First-principles data

When YVGe3 [No. 194] is calculated with DFT-r2SCAN, the field gradient Vzz (Ge) is 2.79 ×10²¹ V/m², the field gradient's asymmetry (Ge) is 0.10, the quadrupole coupling size (Ge) is 13.2 MHz and the highest NQR line (Ge) is 2.20 MHz.
When Cr3Pd12In [No. 123] is calculated with DFT-r2SCAN, the field gradient Vzz (In) is 0.41 ×10²¹ V/m², the field gradient's asymmetry (In) is 0.00, the quadrupole coupling size (In) is 7.57 MHz and the highest NQR line (In) is 1.26 MHz.
We ran DFT-r2SCAN on LaNi4Sn2 [No. 140] and found that its field gradient Vzz (La) is 18.1 ×10²¹ V/m², its field gradient's asymmetry (La) is 0.00, its quadrupole coupling size (La) is 90.2 MHz, its highest NQR line (La) is 19.3 MHz, its field gradient Vzz (Ni) is -1.90 ×10²¹ V/m² and its field gradient's asymmetry (Ni) is 0.09.
We ran DFT-r2SCAN on RhGe13Si17P [No. 1] and found that its field gradient Vzz (Rh) is -24.7 ×10²¹ V/m², its field gradient's asymmetry (Rh) is 0.16, its field gradient Vzz (P) is -6.44 ×10²¹ V/m² and its field gradient's asymmetry (P) is 0.06.